First-principles data

When an osmium-on-gallium substitution (Os_Ga) in InGaZnO4 [P2/m] (Ga and Zn ordered in rows, charge 0, spin 3/2, about Cs symmetry, nucleus: Ga with 5 O at 1.84 to 2.24 Å, 3.44 Å from the atom with the most spin, mean of 2 alike) is calculated with DD-PBE0 on HSE06 geometries (remark: the isotropic part lacks core polarization), the isotropic hf interaction constant a of ⁶⁹Ga is 51.7 MHz and the anisotropic part (A∥ − a_iso)/2 of the ⁶⁹Ga hyperfine interaction is 2.25 MHz. When Al on Ga's site next to Mg on Ga's site in wurtzite GaN [P63mc] (charge 0, spin 1/2, about C1 symmetry, nucleus: Ga with 4 N at 1.91 to 1.96 Å, 1.91 Å from the atom with the most spin, the higher in isotropic coupling's size of 2 such) is calculated with DD-PBE0 on HSE06 geometries (remark: may not be the lowest state of this charge; not fully relaxed; the cell is far too small for this state; the isotropic part lacks core polarization), the isotropic hf interaction constant a of ⁶⁹Ga is -30.5 MHz and the anisotropic part (A∥ − a_iso)/2 of the ⁶⁹Ga hyperfine interaction is 0.64 MHz. We ran r²SCAN on HSE06 geometries on Ca on Ga's site next to Zn on Ga's site in beta-Ga2O3 [C2/m] (charge -1, spin 1/2, on the Ga site with 4 O at a mean 1.84 Å and the Ga site with 6 O at a mean 2.00 Å, about C1 symmetry, nucleus: Ga with 4 O at 1.81 to 1.86 Å, 1.86 Å from the atom with the most spin) (remark: the isotropic part lacks core polarization; in a test radical the isotropic part was over 25% off the all-electron value) and found that its isotropic hf interaction constant a of ⁶⁹Ga is -77.3 MHz and its anisotropic part (A∥ − a_iso)/2 of the ⁶⁹Ga hyperfine interaction is -1.20 MHz. When the carbon–gallium complex (C_O–Ga_In) in bixbyite In2O3 [Ia-3] (charge +3, spin 1/2, on the In site with 6 O at a mean 2.19 Å, about C1 symmetry, nucleus: Ga with 3 O at 1.85 to 1.86 Å and 1 C at 1.91 Å, part of the defect, 3.31 Å from the atom with the most spin) is calculated with DD-PBE0 on HSE06 geometries (remark: probably depends on the cell's size; the isotropic part lacks core polarization), the isotropic hf interaction constant a of ⁶⁹Ga is 6.18 MHz and the anisotropic part (A∥ − a_iso)/2 of the ⁶⁹Ga hyperfine interaction is 4.73 MHz. When the nitrogen–oxygen complex (N_As–O_As) in cubic GaAs (charge 0, spin 1/2, about Cs symmetry, nucleus: Ga with 1 N at 2.03 Å and 3 As at 2.48 to 2.50 Å, 3.38 Å from the atom with the most spin) is calculated with PBEsol on HSE06 geometries (remark: this charge is never the stable one; the isotropic part lacks core polarization), the isotropic hf interaction constant a of ⁶⁹Ga is 89.1 MHz and the anisotropic part (A∥ − a_iso)/2 of the ⁶⁹Ga hyperfine interaction is 3.95 MHz. We ran HSE06 hybrid DFT on the magnesium–vacancy complex (Mg_Ga–V_P) in zinc-blende GaP [F-43m] (charge -1, spin 1/2, about Cs symmetry, nucleus: Ga with 3 P at 2.38 to 2.46 Å, 3.62 Å from the atom with the most spin, mean of 2 alike) (remark: the isotropic part lacks core polarization) and found that its isotropic hf interaction constant a of ⁶⁹Ga is 348 MHz and its anisotropic part (A∥ − a_iso)/2 of the ⁶⁹Ga hyperfine interaction is 11.0 MHz. When Ga on Hf's site next to N on O's site in HfZrO4 [Pc] (polar orthorhombic phase, Hf and Zr in alternate (001) planes, charge +3, spin 1/2, on the O site with 1 Hf and 2 Zr at a mean 2.11 Å, about C1 symmetry, nucleus: Ga with 4 O at 1.84 to 1.97 Å and 1 N at 1.93 Å, part of the defect, 1.93 Å from the atom with the most spin) is calculated with PBEsol on HSE06 geometries (remark: the isotropic part lacks core polarization), the isotropic hf interaction constant a of ⁶⁹Ga is 190 MHz and the anisotropic part (A∥ − a_iso)/2 of the ⁶⁹Ga hyperfine interaction is 14.7 MHz. When the gallium–lithium complex (Ga_Mg–Li_Mg) in MgO [Fm-3m] (charge +1, spin 1/2, about Cs symmetry, nucleus: Ga with 6 O at 1.99 to 2.06 Å, part of the defect, 3.61 Å from the atom with the most spin) is calculated with r²SCAN on HSE06 geometries (remark: HSE06, which gave the structure, may spread the hole too far; the isotropic part lacks core polarization; in a test radical the isotropic part was over 25% off the all-electron value), the isotropic hf interaction constant a of ⁶⁹Ga is -6.54 MHz and the anisotropic part (A∥ − a_iso)/2 of the ⁶⁹Ga hyperfine interaction is 0.24 MHz. When the gallium–magnesium complex (Ga_Al–Mg_Al) in alpha-Al2O3 (charge 0, spin 1/2, about C1 symmetry, nucleus: Ga with 5 O at 1.84 to 2.08 Å, part of the defect, 2.33 Å from the atom with the most spin) is calculated with HSE06 hybrid DFT (remark: the isotropic part lacks core polarization), the isotropic hf interaction constant a of ⁶⁹Ga is -65.0 MHz and the anisotropic part (A∥ − a_iso)/2 of the ⁶⁹Ga hyperfine interaction is 1.97 MHz.